Computed values

zinc blende GaN with Zn on 37.5% of the cation sites and W on 12.5% of the cation sites, stress-free, one quasi-random Ga24Zn18W6N48 cell
functional: HSE06 on r2SCAN+rVV10 geometries
remark: not checked against measurements
ΔE$_{v}$ relative to wurtzite (anion alignment): -0.51 eV
E$_{CBM}$ − E$_{CBM}$(wurtzite), aligned at the anions: 0.57 eV

planar-constrained hexagonal h-ZnO with 16.7% of the cations replaced by Co, stress-free, Zn$_{40}$Co$_{8}$O$_{48}$ SQS supercell, one configuration
functional: HSE06 on r2SCAN+rVV10 geometries
remark: not checked against measurements
ΔE$_{v}$ relative to wurtzite (anion alignment): -0.07 eV
E$_{CBM}$ − E$_{CBM}$(wurtzite), aligned at the anions: 0.07 eV

rs-Zn$_{0.67}$Mg$_{0.33}$O with 4.17 cation% Be, stress-free, Zn$_{30}$Mg$_{16}$Be$_{2}$O$_{48}$ SQS supercell, one configuration
functional: HSE06 on r2SCAN+rVV10 geometries
remark: not checked against measurements
ΔE$_{v}$ relative to wurtzite (anion alignment): 0.44 eV
E$_{CBM}$ − E$_{CBM}$(wurtzite), aligned at the anions: 0.58 eV

Mg/Si co-doped rocksalt Al$_{0.75}$Sc$_{0.25}$N with 4.17% Mg and 4.17% Si on the cation sites, stress-free, Al$_{32}$Sc$_{12}$Si$_{2}$Mg$_{2}$N$_{48}$ SQS supercell, one configuration
functional: HSE06 on r2SCAN+rVV10 geometries
remark: not checked against measurements
ΔE$_{v}$ relative to wurtzite (anion alignment): 0.96 eV
E$_{CBM}$ − E$_{CBM}$(wurtzite), aligned at the anions: -0.48 eV